Simulation summary

baddeleyite-type hafnium dioxide, Sn at the Hf position neighboring H at an interstitial site (Sn_Hf–Hᵢ), charge +1, atom: Hf with 7 O at 2.07 to 2.20 Å and 1 H at 2.39 Å, 2.4 Å from the defect | PBEsol ΔSCF on r²SCAN geometries (remark: such values missed their lab check, which had only other elements; the frozen core may make Hf's shifts 10 to 20% too large) | Hf 4f BE shift vs. pristine crystal 0.34 eV
HfO₂/Si(001), Hf atom (bonded to 5 O at 1.97 to 2.21 Å and 1 Sb at 3.34 Å; bonded to the added Sb; 2.4 Å into the amorphous HfO2 from the interface) at a Si dangling bond (backed by three Si) with Sb in place of the Si (charge 0; 0.3 Å into the Si from the interface) in a stack | r²SCAN ΔSCF on HSE06 geometries (remark: atoms' shifts narrowly missed their lab check; one small model of the interface; the frozen core made Hf's shifts 21% too large in test molecules) | Hf 4f core-level shift with respect to the mean binding energy in the interior of a-HfO₂ without the defect 0.01 eV
a-HfO₂/a-Al₂O₃ stack, Hf atom (bonded to 6 O at 2.01 to 2.40 Å; 2.3 Å from the defect's centre; 4.8 Å into the amorphous HfO2 from the interface) at an O vacancy (charge +2; 3.1 Å into the amorphous HfO2 from the interface) in a stack | HSE06 ΔSCF (remark: atoms' shifts narrowly missed their lab check; one small model of the interface; the frozen core made Hf's shifts 21% too large in test molecules) | Hf 4f core-level shift with respect to the mean binding energy in the interior of a-HfO₂ without the defect 0.56 eV
TiN(001)/a-HfO₂/TiN(001) (+5.2 O/nm²), Hf atom (bonded to 6 O at 1.98 to 2.21 Å; 2.1 Å from the defect's centre; 5.4 Å into the amorphous HfO2 from the electrode's outer plane) at an O vacancy (4.2 Å into the amorphous HfO2 from the electrode's outer plane) in a stack | PBEsol ΔSCF on r²SCAN geometries (remark: atoms' shifts narrowly missed their lab check; one small model of the interface; the stack has a lower, rebuilt form; includes a wider rearrangement of the stack; the shift's zero is unsure by a few tenths of an eV; the frozen core made Hf's shifts 21% too large in test molecules) | Hf 4f CLS vs. the mean BE 3–5.5 Å from the metal in defect-free a-HfO₂ -0.12 eV | initial-state contribution to the Hf 4f core-level shift relative to the average line 3 to 5.5 Å from the metal in defect-free amorphous HfO₂ -0.21 eV | total minus initial-state Hf 4f binding-energy shift, both referenced to the average 3–5.5 Å from the metal in amorphous HfO₂ without the defect 0.09 eV
a-HfO₂/a-In₂O₃ stack, Hf atom (bonded to 6 O at 2.02 to 2.43 Å and 1 F at 2.09 Å; bonded to the added F; 0.7 Å into the amorphous HfO2 from the interface) at an O vacancy with added 2 F (charge 0; 0.8 Å into the amorphous In2O3 from the interface) in a stack | r²SCAN ΔSCF on HSE06 geometries (remark: atoms' shifts narrowly missed their lab check; one small model of the interface; the frozen core made Hf's shifts 21% too large in test molecules) | change in the same atom's Hf 4f binding energy on introducing the defect 0.26 eV
1L WS₂ covered by amorphous HfO₂, Hf atom (bonded to 6 O at 1.95 to 2.43 Å; 2.0 Å from the defect's centre; 2.2 Å into the amorphous HfO2 from the interface) at an O dangling bond (backed by two Hf) (charge -1; 1.2 Å into the amorphous HfO2 from the interface) in a stack | PBEsol ΔSCF on HSE06+D3(BJ) geometries (remark: atoms' shifts narrowly missed their lab check; one small model of the interface; the frozen core made Hf's shifts 21% too large in test molecules) | Hf 4f core-level shift with respect to the mean binding energy in the interior of a-HfO₂ without the defect -0.52 eV | Hf 4f core-level shift in the initial-state approximation, relative to the average for atoms inside the amorphous HfO₂ in the absence of the defect -0.54 eV | final-state shift ΔE_FS(Hf 4f) vs. the mean line inside a-HfO₂ without the defect 0.02 eV
zircon-type hafnium orthosilicate, Sb at the Hf position (Sb_Hf), charge +1, atom: Hf with 8 O at 2.10 to 2.31 Å, 3.6 Å from the defect | r²SCAN ΔSCF (remark: such values missed their lab check, which had only other elements; the frozen core may make Hf's shifts 10 to 20% too large) | Hf 4f BE shift vs. pristine crystal 0.28 eV | initial-state term of ΔE_B(Hf 4f) (defective minus perfect crystal) 0.28 eV | final-state contribution to the Hf 4f core-level shift relative to the perfect crystal 0.00 eV
HfZrO4 [Pc], C on O's site next to interstitial H, polar orthorhombic phase, Hf and Zr in alternate (001) planes, charge -3, on the O site with 2 Hf at 2.13 to 2.25 Å and 2 Zr at 2.13 to 2.26 Å, atom: Hf with 1 H at 2.03 Å, 1 C at 2.10 Å and 6 O at 2.11 to 2.50 Å, 2.0 Å from the defect | PBEsol ΔSCF on r²SCAN geometries (remark: such values missed their lab check, which had only other elements; the frozen core may make Hf's shifts 10 to 20% too large) | Hf 4f BE shift vs. pristine crystal -1.37 eV
orthorhombic Hf₀.₅Zr₀.₅O₂(100) film on an amorphous SiO₂ substrate, Hf atom (bonded to 7 O at 1.91 to 2.48 Å; 2.2 Å from the defect's centre; 1.1 Å into the orthorhombic Hf0.5Zr0.5O2 from the interface) at an O vacancy (charge +2; 1.8 Å into the orthorhombic Hf0.5Zr0.5O2 from the interface) in a stack | r²SCAN ΔSCF on HSE06 geometries (remark: atoms' shifts narrowly missed their lab check; one small model of the interface; the alloy is an ordered stand-in; the frozen core made Hf's shifts 21% too large in test molecules) | core-level Hf 4f binding-energy shift (relative to the mean line inside the orthorhombic Hf0.5Zr0.5O2 without the defect) 0.68 eV
Al-doped HfO2/SiO2 on Si(001), Hf atom (bonded to 6 O at 1.95 to 2.80 Å; 4.8 Å into the amorphous HfO2 from the SiO2/HfO2 interface nearest the channel's lower face) in a stack | r²SCAN ΔSCF on HSE06 geometries (remark: atoms' shifts narrowly missed their lab check; one small model of the interface; a final state kept from drawing electrons into an empty level; the frozen core made Hf's shifts 21% too large in test molecules) | hafnium 4f binding energy minus its average over the interior of the amorphous HfO₂ layer -0.16 eV
monoclinic-phase HfO₂(010) capacitor with Mo(110) electrodes and 5.6 excess O atoms per nm², Hf atom (bonded to 6 O at 2.04 to 2.31 Å; 2.7 Å into the monoclinic HfO2(010) from the electrode's outer plane) in a stack | LAK ΔSCF on r²SCAN geometries (remark: atoms' shifts narrowly missed their lab check; one small model of the interface; a final state screened by an electron from the metal, up to 1 eV under the poorly screened one; the shift's zero is unsure by a few tenths of an eV; the frozen core made Hf's shifts 21% too large in test molecules) | Hf 4f core-level shift with respect to the mean binding energy 3–5.5 Å from the metal in m-HfO₂(010) -0.75 eV
amorphous HfO2 and amorphous SiO2 between TiN(001) electrodes with 1.7 more O per nm², Hf atom (bonded to 5 O at 2.00 to 2.28 Å and 1 N at 2.12 Å; bonded to the added N; 2.9 Å into the amorphous HfO2 from the electrode's outer plane) at interstitial N (2.1 Å into the amorphous HfO2 from the electrode's outer plane) in a stack | PBEsol ΔSCF on r²SCAN geometries (remark: atoms' shifts narrowly missed their lab check; one small model of the interface; includes a wider rearrangement of the stack; without the defect, a final state screened by an electron from the metal, up to 1 eV under the poorly screened one; the frozen core made Hf's shifts 21% too large in test molecules) | change in the same atom's Hf 4f binding energy on introducing the defect -0.20 eV | initial-state part of the defect-induced Hf 4f BE shift (same atom, with vs. without the defect) -0.51 eV | Hf 4f chemical shift due to final-state effects, relative to the same atom in the defect-free system 0.31 eV
a-HfO₂ between platinum (111) contacts, Hf atom (bonded to 7 O at 2.06 to 2.27 Å; 5.5 Å into the amorphous HfO2 from the electrode's outer plane) in a stack | PBEsol ΔSCF on r²SCAN geometries (remark: atoms' shifts narrowly missed their lab check; one small model of the interface; the stack has a lower, rebuilt form; the shift's zero is unsure by a few tenths of an eV; the frozen core made Hf's shifts 21% too large in test molecules) | Hf 4f binding energy shift relative to the average in amorphous HfO₂ at 3 to 5.5 Å from the metal -0.18 eV | initial-state component of the Hf 4f BE shift (vs. mean BE 3–5.5 Å from the metal in a-HfO₂) -0.23 eV | Hf 4f final-state shift vs. the mean BE in a-HfO₂ at 3–5.5 Å from the metal 0.05 eV
HfO₂/Ge(001), Hf atom (bonded to 8 O at 2.10 to 2.38 Å; 5.0 Å into the amorphous HfO2 from the interface) in a stack | HSE06 ΔSCF (remark: atoms' shifts narrowly missed their lab check; one small model of the interface; the frozen core made Hf's shifts 21% too large in test molecules) | hafnium 4f binding energy minus its average over the interior of the amorphous HfO₂ layer 0.35 eV
a-HfO₂ between tungsten (110) contacts, Hf atom (bonded to 4 O at 2.00 to 2.04 Å and 1 W at 3.18 Å; 2.5 Å into the amorphous HfO2 from the electrode's outer plane) in a stack | LAK ΔSCF on r²SCAN geometries (remark: atoms' shifts narrowly missed their lab check; one small model of the interface; the stack has a lower, rebuilt form; a final state screened by an electron from the metal, up to 1 eV under the poorly screened one; the shift's zero is unsure by a few tenths of an eV; the frozen core made Hf's shifts 21% too large in test molecules) | Hf 4f binding energy shift relative to the average in amorphous HfO₂ at 3 to 5.5 Å from the metal -0.99 eV
alpha-quartz silicon dioxide, Hf at the Si position neighboring H at an interstitial site (Hf_Si–Hᵢ), charge -1, atom: Hf with 1 H at 1.90 Å and 4 O at 1.95 to 1.99 Å, part of the defect | r²SCAN ΔSCF (remark: such values missed their lab check, which had only other elements; the frozen core may make Hf's shifts 10 to 20% too large) | Hf 4f core-level binding energy shift relative to substitutional Hf on the Si site in charge state 0 -1.68 eV | Hf 4f initial-state CLS vs. Hf_Si (q = 0) -1.49 eV | final-state contribution to the Hf 4f core-level shift relative to Hf on the Si site in charge state 0 -0.19 eV
1L MoS₂ covered by amorphous HfO₂, Hf atom (bonded to 5 O at 1.99 to 2.13 Å; 2.1 Å into the amorphous HfO2 from the interface) in a stack | HSE06 ΔSCF on HSE06+D3(BJ) geometries (remark: atoms' shifts narrowly missed their lab check; one small model of the interface; the frozen core made Hf's shifts 21% too large in test molecules) | hafnium 4f binding energy minus its average over the interior of the amorphous HfO₂ layer -0.38 eV
amorphous HfO2 on monolayer WSe2, Hf atom (bonded to 8 O at 1.93 to 2.74 Å; 1.9 Å from the defect's centre; 2.9 Å into the amorphous HfO2 from the interface) at an O dangling bond (backed by two Hf) (charge -1; 1.5 Å into the amorphous HfO2 from the interface) in a stack | HSE06 ΔSCF on HSE06+D3(BJ) geometries (remark: atoms' shifts narrowly missed their lab check; one small model of the interface; the frozen core made Hf's shifts 21% too large in test molecules) | change in the same atom's Hf 4f binding energy on introducing the defect -0.59 eV
HfO2 on In-terminated InAs(001), Hf atom (bonded to 5 O at 1.94 to 2.11 Å; 2.0 Å into the amorphous HfO2 from the interface) in a stack | r²SCAN ΔSCF on HSE06 geometries (remark: atoms' shifts narrowly missed their lab check; one small model of the interface; the frozen core made Hf's shifts 21% too large in test molecules) | hafnium 4f binding energy minus its average over the interior of the amorphous HfO₂ layer -0.48 eV